First-principles data

PBEsol on HSE06 geometries gives the Ti–Ca complex (Ti(Al)–Ca(Al)) in wurtzite AlN (charge -1, spin 1/2, about Cs symmetry, nucleus: Al with 4 N at 1.86 to 1.90 Å, 3.15 Å from the atom with the most spin, mean of 2 alike) a quadrupole coupling constant C_Q(²⁷Al) of 2.23 MHz and a local spin population from Voronoi analysis of 0.007 electrons.
PBEsol on HSE06 geometries predicts that Y on Al's site next to a vacancy of O in α-Al2O3 (R-3c) (charge +1, spin 1/2, about C1 symmetry, nucleus: Al with 5 O at 1.79 to 1.98 Å, 2.94 Å from the atom with the most spin) has a quadrupole coupling constant C_Q(²⁷Al) of 4.18 MHz and a local spin population from Voronoi analysis of 0.131 electrons.